1. Cd6Se3STe2 in C2: PBEsol bulk modulus 49 GPa